Simulation summary

Formula & Space group & Theory & Enthalpy of formation [eV/atom] & experimental value \\
\hline
Cs2NaTlF6 & R-3m & r2SCAN & -2.67 & - \\
tetragonal BaIn$_3$Al & I4mm & PBEsol & -0.36 & - \\
monoclinic Cs$_2$PbGeBr$_6$ & P2$_1$/m & r2SCAN & -1.34 & - \\
CuTeSe & Pmn21 & r2SCAN+rVV10 & -0.09 & - \\
hexagonal BiNbSe$_2$ & P$\bar{6}$m2 & r2SCAN+rVV10 & -0.75 & - \\
tetragonal ScAlGe & P4/nmm & r2SCAN & -0.55 & - \\
hexagonal K$_2$ZrF$_6$ & P$\bar{6}$2m & r2SCAN+rVV10 & -3.71 & - \\
BaMo2As2 & P-6m2 & r2SCAN+rVV10 & -0.65 & - \\
orthorhombic AuSe$_2$Cl & Cmcm & r2SCAN+rVV10 & -0.25 & - \\
Mo2IrB2 & P4/mbm & PBEsol & -0.44 & - \\
tetragonal Rb$_2$KTiOF$_5$ & I4 & r2SCAN & -3.29 & - \\
BaNiTe2 & P4/nmm & r2SCAN+rVV10 & -1.08 & - \\
tetragonal PtBeSi & P4/nmm & r2SCAN & -0.39 & - \\
hexagonal ordered Ta$_{0.5}$Nb$_{0.5}$S$_2$ & P$\bar{6}$m2 & r2SCAN+rVV10 & -1.22 & - \\
monoclinic BiAlCl$_6$ & P2$_1$/c & r2SCAN+rVV10 & -1.53 & - \\
hexagonal CsYS$_2$ & P6$_3$/mmc & r2SCAN & -2.15 & - \\
KMg2BiTe & I4mm & r2SCAN+rVV10 & -0.79 & - \\
monoclinic NaLaGeS$_4$ & P2$_1$/m & r2SCAN & -1.43 & - \\
orthorhombic Al$_3$PS$_3$ & Pmm2 & HSE06 & -1.05 & - \\
orthorhombic KLi$_2$As & Pmmn & PBE & -0.60 & - \\
laurite (RuS$_2$) & - & r2SCAN & -0.70 & formation enthalpy = -47 kcal/mol (298 K) \\
SrZnSbAs & P4/nmm & r2SCAN & -0.78 & - \\
cubic PtAlSi & F$\bar{4}$3m & PBE & -0.73 & - \\
monoclinic Ag$_3$SnF$_7$ & Cm & r2SCAN & -1.87 & - \\